Task: estimate the PBEsol result for cubic Na3AsS4 (#217).
Answer: calculated density 2.650 g cm⁻³, average nearest-neighbor distance 2.441 Å, cell parameter a 6.987 Å and mean As-site bond distance (CN = 4) 2.191 Å

Task: estimate the rev-vdW-DF2 result for trigonal W3TiS7Se (#156).
Answer: heat of formation -0.99 eV/atom

Q: What does PBEsol+D3(BJ) give for trigonal LuF3 (#164) (+4.5% [1-100]/[11-20] shear strain)?
A: The calculated E_gap is 6.71 eV.

Task: estimate the PBE result for Hf2S (P63/mmc) (+1.5% biaxial strain in the (11-20) plane).
Answer: ε_⊥ (normal to the (11-20) plane) -1.176 %

Task: estimate the PBEsol result for tetragonal Cr2In (#139).
Answer: N(E) within ~0.2 eV of E_F 0.907 states/eV per atom and average Fermi velocity 2.843 10⁵ m/s

Q: What does MACE-MPA-0 (machine-learned potential) give for orthorhombic TiW (#65) (biaxially strained by +1.6% in the (010) plane, cell otherwise fixed)?
A: The softest optical mode frequency at q = 0 (negative if unstable) is 136.1 cm^-1.

Q: What does PET-MAD-S 1.6 (machine-learned potential) give for cubic Na2InScF6 (#225)?
A: The mean atomic volume is 18.0 Å^3/atom.

Task: estimate the revPBE result for hexagonal MgY2Te4 (#187) ((0001) biaxial strain, ε = +1%).
Answer: mean atomic volume 42.3 Å^3/atom

Q: What does PBEsol give for trigonal In2AlN3 (#156)?
A: The calculated density is 6.003 g cm⁻³, the average nearest-neighbor distance is 2.017 Å, the cell parameter a is 3.377 Å, the lattice parameter c is 8.366 Å and the mean N-site bond distance (CN = 4) is 2.079 Å.

Task: estimate the r2SCAN result for open-framework Si (Si24) (Cmcm) (-2.25% biaxial strain in the (001) plane) (remark: without LO-TO splitting).
Answer: highest optical phonon frequency at Γ 564 cm^-1
When unstrained Si (diamond, Fd-3m) is measured, the highest zone-centre phonon is 521 cm⁻¹ (Raman scattering).

Task: estimate the LDA result for alpha-WP2 (uniaxial strain ∥ [001]: +2.4%).
Answer: N(E) within ~0.2 eV of E_F 0.233 states/eV per atom, E_strain 7.847 meV/atom and uniaxial normal stress (compression negative) 7.620 GPa

Task: estimate the PBE result for trigonal AgCu2Sb (#156) (uniaxial strain ∥ [11-20]: +1.5%, transverse dimensions constant).
Answer: average nearest-neighbor distance 2.636 Å, shortest Ag–neighbor distance in the first coordination shell 2.552 Å and maximum first-shell bond length around silver 3.297 Å

Task: estimate the SCAN result for B2 RuZr.
Answer: N(E) within ~0.2 eV of E_F 0.241 states/eV per atom and average Fermi velocity 6.839 10⁵ m/s

Q: What does HSE06@PBE give for a two-dimensional crystal of MgBr2?
A: The conduction band minimum below the vacuum level is 2.07 eV.

Q: What does LAK give for orthorhombic SnGe (#51) (uniaxial strain ∥ [100]: -1.6%) (remark: doubtful)?
A: The N(E) within ~0.2 eV of E_F is 0.053 states/eV per atom.

Q: What does PET-OMat-S (machine-learned potential) give for trigonal GeSi5C6 (#157)?
A: The heat of formation is -0.15 eV/atom.